Simulation summary

At the r2SCAN+rVV10 level, a loss peak (mostly the bend of OH bonded to Al and In) in the infrared difference spectrum (after less before, reacting groups only, field normal to the surface, 20 cm-1 line width) of the step O-AlCl2* + H2O → O-AlCl(OH)* + HCl (earlier: AlCl3 monomer binds at O-H and loses Cl as HCl) on amorphous InGaZnO4 slab bearing 6.9 OH per square nanometer of surface (1.2 nm² cell) (remark: not checked against measurements; one small patch, and a learned potential made the glass; noisy force constants; the product may have lower forms) shows an IR intensity loss per cell (equivalent single line of the same peak height) of 6.2 km/mol.